Calculated properties

Formula & Symmetry & Case & Method & Result \\
\hline
Cu$_2$CdSnSTe$_3$ & Cm, No. 8 & at a pressure of 0.5 GPa & MACE-MPA-0 (machine-learned potential) & lowest optical-branch frequency at the BZ center (negative for an imaginary mode) 44.67 cm⁻¹ \\
NaRhSe$_2$ & R$\bar{3}$m, No. 166 & lattice parameters set to NaRhS$_2$ values & DFT (LDA) & lowest optical-branch frequency at the BZ center (negative for an imaginary mode) 187.9 cm⁻¹ \\
ScMg$_2$Sb & P4/mmm, No. 123 & - & DFT-PBEsol & lowest optical-branch frequency at the BZ center (negative for an imaginary mode) 131.6 cm⁻¹; phonon-limited basal-plane resistivity at 300 K 18.77 μΩ·cm; c-axis electron-phonon resistivity at 300 K 22.05 μΩ·cm; electron-phonon coupling strength λ 0.442; mean free path of electrons at 300 K 6.056 nm \\
lithium niobite (LiNbO$_2$) & - & biaxial ε$_∥$ = -1%, (10$\bar{1}$0) plane & SOGGA & lowest optical-branch frequency at the BZ center (negative for an imaginary mode) 77.04 cm⁻¹; average ε$_∞$ 8.566; n$_{avg}$ (long-wavelength limit, mean over directions) 2.927 \\
α-O & C2/m & at 4.5 GPa & HSE06+D3 & lowest optical-branch frequency at the BZ center (negative for an imaginary mode) 51.86 cm⁻¹ \\
GaAl$_3$N$_2$P$_2$ & P3m1, No. 156 & - & DFT-r2SCAN & lowest optical-branch frequency at the BZ center (negative for an imaginary mode) 84.96 cm⁻¹ \\
Ti$_5$NbN$_6$ & P$\bar{3}$m1, No. 164 & - & DFT-PBEsol & lowest optical-branch frequency at the BZ center (negative for an imaginary mode) 118.1 cm⁻¹ \\
Bi$_2$Sb$_2$S$_3$Te$_3$ & R$\bar{3}$m, No. 166 & sheared by +4.5% between the [1$\bar{1}$00] and [0001] axes & r2SCAN+D3(BJ) & lowest optical-branch frequency at the BZ center (negative for an imaginary mode) 10.03 cm⁻¹ \\
LaRu2Cu2C & P4/mmm & - & DFT-PBEsol & lowest optical-branch frequency at the BZ center (negative for an imaginary mode) 101.1 cm⁻¹ \\
Al$_5$P$_3$Bi$_2$ & R3m, No. 160 & - & DFT-PBEsol & lowest optical-branch frequency at the BZ center (negative for an imaginary mode) 25.17 cm⁻¹ \\
Na$_4$Be$_4$AsP$_3$ & I4mm, No. 107 & at a pressure of 6 GPa & DFT-PBEsol & lowest optical-branch frequency at the BZ center (negative for an imaginary mode) 142.4 cm⁻¹; average ε$_∞$ 7.674; n$_{avg}$ (long-wavelength limit, mean over directions) 2.770 \\
ScMo5 & C2/m & - & SevenNet-0 (machine-learned potential) & lowest optical-branch frequency at the BZ center (negative for an imaginary mode) 56.38 cm⁻¹ \\
211 MAX phase vanadium aluminum carbide & - & - & DFT-r2SCAN & lowest optical-branch frequency at the BZ center (negative for an imaginary mode) 111.6 cm⁻¹ \\
RbNaSn$_2$Cl$_6$ & R3, No. 146 & lattice parameters set to KNaSn$_2$Cl$_6$ values & DFT-PBEsol & lowest optical-branch frequency at the BZ center (negative for an imaginary mode) 46.52 cm⁻¹; average ε$_∞$ 4.018; n$_{avg}$ (long-wavelength limit, mean over directions) 2.004; linear birefringence (e-ray index minus o-ray index) -0.011 \\
VCo$_2$Zn & P4/mmm, No. 123 & sheared by +4.5% between the [110] and [001] axes & DFT-r2SCAN & lowest optical-branch frequency at the BZ center (negative for an imaginary mode) 180.5 cm⁻¹ \\
Ga3P2Sb & P-4m2 & - & PET-MAD-S 1.6+D3(BJ) (machine-learned potential) & lowest optical-branch frequency at the BZ center (negative for an imaginary mode) 48.18 cm⁻¹ \\
Si$_3$Ge$_2$Sn & I$\bar{4}$m2, No. 119 & uniaxial strain ∥ [001]: -1.2% & DFT-PBEsol & lowest optical-branch frequency at the BZ center (negative for an imaginary mode) 60.76 cm⁻¹; average lattice thermal conductivity at 300 K 22.68 W/(m K); phonon thermal conductivity κ$_{ph}$ in the plane normal to c at 300 K 26.59 W/(m K); direction-averaged lattice contribution to the thermal conductivity at 300 K with every element isotopically pure 24.81 W/(m K) \\
Sc$_2$RuPd & P4/mmm, No. 123 & - & rev-vdW-DF2 & lowest optical-branch frequency at the BZ center (negative for an imaginary mode) 125.4 cm⁻¹ \\
MoSSe & P2$_1$/m, No. 11 & - & rVV10 & lowest optical-branch frequency at the BZ center (negative for an imaginary mode) 120.8 cm⁻¹ \\
Ta$_2$Zr$_3$ & Fmmm, No. 69 & - & DFT-PBEsol & lowest optical-branch frequency at the BZ center (negative for an imaginary mode) 25.46 cm⁻¹ \\
ZnTeO$_4$ & P2/c, No. 13 & at a pressure of 8 GPa & DFT-PBEsol & lowest optical-branch frequency at the BZ center (negative for an imaginary mode) 130.7 cm⁻¹ \\
yttrium scandate & Imma, No. 74 & - & optB88-vdW & lowest optical-branch frequency at the BZ center (negative for an imaginary mode) -101.0 cm⁻¹ \\
MgSc2C & R-3m & - & DFT-r2SCAN & lowest optical-branch frequency at the BZ center (negative for an imaginary mode) 93.76 cm⁻¹; phonon-limited basal-plane resistivity at 300 K 16.78 μΩ·cm; c-axis electron-phonon resistivity at 300 K 287.9 μΩ·cm; electron-phonon coupling strength λ 0.212; mean free path of electrons at 300 K 8.923 nm \\
GaScN2 & C2/m & - & SevenNet-0 (machine-learned potential) & lowest optical-branch frequency at the BZ center (negative for an imaginary mode) 112.2 cm⁻¹ \\